{"formula": "a single Sb adatom on W(211)", "xc": "transition-state theory on PBEsol", "remark": "the same calculation in r2SCAN+rVV10 missed its lab check on barriers", "rate per path of hopping in the second easiest direction (25 °C) [s⁻¹]": 6.7e-13, "rate per path of hopping in the second easiest direction (100 °C) [s⁻¹]": 5.4e-08, "rate per path of hopping in the second easiest direction (250 °C) [s⁻¹]": 0.021, "rate per path of hopping in the second easiest direction (400 °C) [s⁻¹]": 26}
{"formula": "isolated Pd adatom on the clean (010) surface of NiSi (space group Pnma, shortest axis b)", "xc": "transition-state theory on RPBE with r2SCAN+rVV10's prefactor", "remark": "the same calculation in r2SCAN+rVV10 missed its lab check on barriers; the thin slab distorts; the surface is metastable, as it has a lower form", "rate per path of hopping in the second easiest direction (25 °C) [s⁻¹]": 4.7e-13, "rate per path of hopping in the second easiest direction (100 °C) [s⁻¹]": 5e-08, "rate per path of hopping in the second easiest direction (250 °C) [s⁻¹]": 0.026, "rate per path of hopping in the second easiest direction (400 °C) [s⁻¹]": 39}